At the HSE06 level, a Mn–F defect pair (Mn_Ga–Fᵢ) in wurtzite gallium nitride (space group P6₃mc) (charge 0, spin 3/2, about Cs symmetry, nucleus: N with 3 Ga at 1.93 to 2.05 Å and 1 Mn at 1.97 Å, 1.97 Å from the atom with the most spin, mean of 2 alike) shows a ¹⁴N Fermi contact hyperfine constant of -2.34 MHz, a dipolar hyperfine coupling T of ¹⁴N (A∥ = A_iso + 2T) of -3.11 MHz, an e²Qq/h (¹⁴N) of 2.03 MHz, a quadrupolar asymmetry parameter ηQ of 0.58, a net spin within the atom's Voronoi cell of -0.153 electrons and an atomic s spin population ρs (PAW sphere) of -0.005 electrons.

According to HSE06, an N atom (bonded to 4 Ga at 1.88 to 2.10 Å; 2.5 Å from the defect's centre; 3.6 Å into the GaN from the interface at the Ga face (0001) of GaN) at a Ga vacancy (charge -3; 6.1 Å into the GaN from the interface at the Ga face (0001) of GaN) in a stack of Al2O3 on GaN(0001) (remark: one small model of the interface; the glass has partly ordered) has a q_IAO(N) in the ground state of -0.91 e.

According to RPBE, in-plane Zn diffusion along the coincidence interface between Cu(111) and Si-terminated 3C-SiC(111) (13:9 supercell match, relative rotation 13.9°, with the strain (-1.4% and -1.4%) applied to SiC) (remark: the same calculation in r2SCAN missed its lab check; an idealized interface) has an energy penalty for substitutional occupancy by Zn relative to its most stable state there of 0.00 eV and a relative energy of the substitutional Zn–vacancy pair on Cu sites, referenced to the most stable Zn state there of 0.81 eV.

At the PBEsol on rescaled r²SCAN geometries level, a free-standing (112) slab, 0.68 nm thick, of tetragonal niobium arsenide (space group I4₁md) (thickness: 6 atomic layers, non-equivalent faces, top termination: Nb, top-side adsorbate: H (ordered, 3.2 atoms/nm²), T = 300 K, J ∥ [11-1]) (remark: not checked against measurements; functionals differ widely on its moments) shows a ballistic electrical conductance per unit width with a rigid -0.2 eV shift of the Fermi level of 1.43 G₀/nm, a ballistic electrical conductance per unit width with a rigid -0.1 eV shift of the Fermi level of 2.57 G₀/nm, a ballistic electrical conductance per unit width with a rigid +0.1 eV shift of the Fermi level of 2.72 G₀/nm and a ballistic electrical conductance per unit width with a rigid +0.2 eV shift of the Fermi level of 2.07 G₀/nm.

According to r2SCAN, cubic rhodium (space group Fm-3m) (under uniaxial strain perpendicular to (110), in-plane lattice parameters fixed) (remark: run without spin, though a magnetic state lies lower at the highest stress; past the first instability in r2SCAN) has an energy relative to the unstrained structure at 48% tensile strain of 1288.6 meV per atom, an energy relative to the unstrained structure at 51% tensile strain of 1381.4 meV per atom, an energy relative to the unstrained structure at 54% tensile strain of 1473.6 meV per atom and an energy relative to the unstrained structure at 57% tensile strain of 1564.9 meV per atom.

At the r2SCAN level, a Ga atom (bonded to 5 O; 3.32 Å from the defect) at an O vacancy with one H 2.5 Å away (charge -1; as H on metal; the missing O was bonded to 3 Ga; the metals nearest to the vacant site are Ga at 1.1 Å, Ga at 1.6 Å, Ga at 2.5 Å, Ga at 3.1 Å and Ga at 3.4 Å) in Ga₂O₃ (amorphous) (remark: such values missed their lab check; a learned potential made the glass; metals trap two of the electrons) shows a NQCC C_Q for Ga-71 of -14.8 MHz and a ηQ of 0.52.

According to r²SCAN with a full core hole, an O atom (neighbours Ga at 1.87 Å (which has 4 O), Zn at 1.95 Å (4 O), Zn at 2.01 Å (4 O), Zn at 2.05 Å (4 O)) in amorphous Ga-Zn-O with Ga:Zn = 1:2 (defect-free, melt-quenched sample 1, broadened by 1 eV, energy scale aligned to the experimental peak of ZnO) (remark: such values missed their lab check; a learned potential made the glass) has an O K-edge absorption onset at a cross section of 0.25 Mb of 532.90 eV, an intensity-weighted mean energy of the O K-edge absorption (528–548 eV) of 538.57 eV, an energy position of peak 1 of 2 in the O K-edge X-ray absorption near-edge structure of 537.5 eV and an energy of the 2nd of 2 maxima in the oxygen K-edge X-ray absorption spectrum of 542.1 eV.

According to optB88-vdW//rev-vdW-DF2, PtI adsorbed on the Pt(111) surface (remark: the same calculation in rev-vdW-DF2 missed its lab check) has a ΔEf (vs. Pt(s), HI(g), H₂(g)) of -0.87 eV.